1. amorphous oxide with a metal composition of In:Ga:Zn = 1:4:1, O atom (bonded to 3 Ga; 3.23 Å from the defect) at interstitial H (charge +1; as a hydroxyl; nearest metals Ga at 2.3 Å, Ga at 2.6 Å, In at 2.7 Å, Zn at 3.0 Å and Ga at 3.2 Å): DFT (r2SCAN) (remark: such values missed their lab check; a learned potential made the glass) NQCC C_Q for ¹⁷O 7.17 MHz, quadrupole asymmetry parameter η 0.09
2. amorphous indium zinc oxide with an atomic In:Zn ratio of 1:2, O atom (bonded to 1 In and 2 Zn; 3.03 Å from the defect) at interstitial H (charge -1; as a hydroxyl; nearest metals Zn at 2.5 Å, Zn at 2.6 Å, Zn at 2.6 Å, In at 2.7 Å and In at 2.7 Å): LAK on r2SCAN geometries (remark: such values missed their lab check; a learned potential made the glass; it may ionize in a larger cell; metals trap two of the electrons, and in HSE06 such forms are almost never as stable as charge +1; includes a lasting rearrangement of the glass) NQCC C_Q for ¹⁷O 3.27 MHz
3. amorphous-phase InGaZnO$_4$, O atom (bonded to 2 Ga and 1 Zn; 2.83 Å from the defect) at interstitial H (charge -1; as H on metal; nearest metals Ga at 1.7 Å, Zn at 1.7 Å, Zn at 2.7 Å, Ga at 3.3 Å and Ga at 3.3 Å): LAK on r2SCAN geometries (remark: such values missed their lab check; a learned potential made the glass; usually not the lowest form at this charge; includes a lasting rearrangement of the glass) NQCC C_Q for ¹⁷O 5.63 MHz
4. amorphous oxide with a metal composition of In:Ga:Zn = 3:1:1, O atom (bonded to 2 In and 1 Ga; 3.56 Å from the defect) at an O vacancy (charge 0; the missing O was bonded to 3 In and 1 Zn; nearest metals In at 1.8 Å, In at 2.1 Å, Zn at 2.4 Å, In at 2.4 Å and Ga at 2.9 Å): LAK on r2SCAN geometries (remark: such values missed their lab check; a learned potential made the glass) NQCC C_Q for ¹⁷O 5.22 MHz
5. amorphous oxide with a metal composition of In:Ga:Zn = 2:3:1, O atom (bonded to 1 In and 2 Ga; 3.74 Å from the defect) at interstitial H (charge +1; as a hydroxyl; nearest metals In at 2.5 Å, In at 2.6 Å, In at 2.8 Å, In at 2.9 Å and Ga at 3.1 Å): LAK on r2SCAN geometries (remark: such values missed their lab check; a learned potential made the glass) NQCC C_Q for ¹⁷O 4.16 MHz
6. amorphous gallium zinc oxide with an atomic Ga:Zn ratio of 1:5, O atom (bonded to 4 Zn; 3.70 Å from the defect) at an O vacancy holding two H (charge +2; as one H on metal and a hydroxyl; the missing O was bonded to 1 Ga and 3 Zn; nearest metals Ga at 1.7 Å, Zn at 2.1 Å, Zn at 2.1 Å, Zn at 2.3 Å and Zn at 3.4 Å): DFT (r2SCAN) (remark: such values missed their lab check; a learned potential made the glass; the sign means little, as η is near 1) NQCC C_Q for ¹⁷O -1.31 MHz, quadrupole asymmetry parameter η 0.98
7. amorphous indium zinc oxide with an atomic In:Zn ratio of 5:1, O atom (bonded to 3 In and 1 Zn; 2.70 Å from the defect) at an O vacancy holding one H (charge -1; as H on metal; the missing O was bonded to 4 In; nearest metals In at 2.0 Å, In at 2.2 Å, In at 2.3 Å, In at 2.4 Å and Zn at 3.3 Å): DFT (r2SCAN) (remark: such values missed their lab check; a learned potential made the glass; it may ionize in a larger cell; metals trap two of the electrons, and in HSE06 such forms are almost never as stable as charge +1; the sign means little, as η is near 1) NQCC C_Q for ¹⁷O 2.00 MHz, quadrupole asymmetry parameter η 0.92
8. amorphous indium gallium oxide with an atomic In:Ga ratio of 3:1, O atom (bonded to 1 In and 2 Ga at 1.85 to 2.14 Å), sample 7, generated by quenching, no defect introduced: r2SCAN with semicore states (remark: such values missed their lab check; a learned potential made the glass) NQCC C_Q for ¹⁷O 5.24 MHz
9. amorphous indium gallium oxide with an atomic In:Ga ratio of 1:5, O atom (bonded to 1 In and 2 Ga; 2.55 Å from the defect) at interstitial H (charge -1; as H on metal; nearest metals Ga at 1.5 Å, Ga at 2.3 Å, Ga at 2.9 Å, Ga at 3.3 Å and In at 3.4 Å): DFT (r2SCAN) (remark: such values missed their lab check; a learned potential made the glass; usually not the lowest form at this charge) NQCC C_Q for ¹⁷O 4.90 MHz, quadrupole asymmetry parameter η 0.41
10. amorphous In-Ga-Zn oxide (In:Ga:Zn = 5:1:3), O atom (bonded to 3 In; 3.43 Å from the defect) at an O vacancy holding two H (charge +2; as one H on metal and a hydroxyl; the missing O was bonded to 2 In, 1 Ga and 1 Zn; nearest metals In at 2.2 Å, Zn at 2.2 Å, In at 2.3 Å, Ga at 2.3 Å and In at 3.4 Å): DFT (r2SCAN) (remark: such values missed their lab check; a learned potential made the glass) NQCC C_Q for ¹⁷O 4.17 MHz, quadrupole asymmetry parameter η 0.27
11. amorphous gallium zinc oxide with an atomic Ga:Zn ratio of 5:1, O atom (bonded to 3 Ga at 1.83 to 2.04 Å), sample 7, generated by quenching, no defect introduced: r2SCAN with semicore states (remark: such values missed their lab check; a learned potential made the glass) NQCC C_Q for ¹⁷O 6.88 MHz
12. amorphous indium zinc oxide with an atomic In:Zn ratio of 1:5, O atom (of a hydroxyl; neighbours Zn at 2.07 Å (which has 4 O), Zn at 2.10 Å (4 O), In at 2.20 Å (5 O); H at 0.982 Å; 0.98 Å from the defect) at interstitial H (charge -1; as a hydroxyl; nearest metals Zn at 2.3 Å, Zn at 2.3 Å, Zn at 2.6 Å, In at 2.6 Å and In at 2.6 Å): DFT (r2SCAN) (remark: such values missed their lab check; a learned potential made the glass; metals trap two of the electrons, and in HSE06 such forms are almost never as stable as charge +1) NQCC C_Q for ¹⁷O -5.31 MHz, quadrupole asymmetry parameter η 0.29